First-principles data

Ca3Fe2TiO8 [P2_1] | r²SCAN+U | C44 75.8 GPa | C55 77.5 GPa | C66 61.6 GPa | C15 0.3 GPa | C25 -2.5 GPa | C35 -0.6 GPa
HfTi2V [P4/mmm] | r2SCAN meta-GGA | C11 178 GPa | C12 81.7 GPa | C13 84.8 GPa | C33 156 GPa | C44 67.6 GPa | C66 48.1 GPa